DFT results

| Formula | Symmetry | Case | Method | Formation energy E_f [eV] |
|---|---|---|---|---|
| Ga4Ca | P-1 | neutral gallium-site vacancy (site 1 of 2), in the gallium-rich limit, using a cell of 25 atoms | DFT (PBEsol) | 0.6 |